Simulation summary

Within r2SCAN+rVV10, Rb2Tc3Se6 (space group C2/c) is found to have an average Bader volume of Rb of 26.6 Å3, an average Bader volume of Tc of 13.6 Å3 and an average Bader volume of Se of 30.2 Å3.
Within r2SCAN, HfTiAs2 (space group P63mc) is found to have an average Bader volume of Hf of 14.0 Å3, an average Bader volume of Ti of 10.5 Å3 and an average Bader volume of As of 24.8 Å3.
Within r2SCAN+rVV10, RbAuI3 (space group C2/m) is found to have an average Bader volume of Rb of 31.1 Å3, an average Bader volume of Au of 24.1 Å3 and an average Bader volume of I of 47.0 Å3.
Within r2SCAN+rVV10, C13H20O6S (space group P-1) is found to have an average Bader volume of C of 7.2 Å3, an average Bader volume of H of 5.7 Å3, an average Bader volume of O of 16.2 Å3 and an average Bader volume of S of 6.8 Å3.
Within r2SCAN+rVV10, C22H30Cl4N8Pd (space group P-1) is found to have an average Bader volume of Pd of 18.2 Å3, an average Bader volume of C of 9.1 Å3, an average Bader volume of N of 16.4 Å3, an average Bader volume of H of 5.8 Å3 and an average Bader volume of Cl of 30.5 Å3.
Within r2SCAN+rVV10, La6PtSe3S2 (space group C2/m) is found to have an average Bader volume of La of 22.8 Å3, an average Bader volume of Pt of 34.6 Å3, an average Bader volume of Se of 32.6 Å3 and an average Bader volume of S of 28.5 Å3.
Within r2SCAN, Ti5Co4Au (space group P4/mmm) is found to have an average Bader volume of Ti of 10.2 Å3, an average Bader volume of Co of 16.8 Å3 and an average Bader volume of Au of 22.6 Å3.
Mn22CoC6 (space group Fm-3m) was studied in r2SCAN, where its average Bader volume of Mn equals 10.7 Å3, its average Bader volume of Co equals 12.0 Å3 and its average Bader volume of C equals 9.7 Å3.
ZrAuZn (space group Immm) was studied in r2SCAN, where its average Bader volume of Zr equals 14.7 Å3, its average Bader volume of Au equals 23.1 Å3 and its average Bader volume of Zn equals 14.8 Å3.
Within r2SCAN+U, LaUTiO6 (space group P-31c) is found to have an average Bader volume of La of 19.5 Å3, an average Bader volume of U of 15.6 Å3, an average Bader volume of Ti of 6.9 Å3 and an average Bader volume of O of 15.0 Å3.
Cs3Ta2OCl10 (space group I4/mmm) was studied in r2SCAN+rVV10, where its average Bader volume of Cs equals 36.1 Å3, its average Bader volume of Ta equals 11.1 Å3, its average Bader volume of O equals 15.0 Å3 and its average Bader volume of Cl equals 31.7 Å3.
Mg2Rh4AlSi (space group P4/mmm) was studied in r2SCAN, where its average Bader volume of Mg equals 4.7 Å3, its average Bader volume of Rh equals 20.1 Å3, its average Bader volume of Al equals 6.0 Å3 and its average Bader volume of Si equals 12.0 Å3.
Within r2SCAN+rVV10, NiPo2 (space group P-3m1) is found to have an average Bader volume of Ni of 13.8 Å3 and an average Bader volume of Po of 30.9 Å3.
Within r2SCAN+rVV10, La2NiBeI (space group P-6m2) is found to have an average Bader volume of La of 25.5 Å3, an average Bader volume of Ni of 25.4 Å3, an average Bader volume of Be of 9.5 Å3 and an average Bader volume of I of 41.4 Å3.
Within r2SCAN, Co2Ni6Ir (space group C2/m) is found to have an average Bader volume of Co of 10.1 Å3, an average Bader volume of Ni of 10.6 Å3 and an average Bader volume of Ir of 16.1 Å3.
Na2ReN3 (space group Cmc2_1) was studied in r2SCAN, where its average Bader volume of Na equals 9.4 Å3, its average Bader volume of Re equals 13.7 Å3 and its average Bader volume of N equals 21.1 Å3.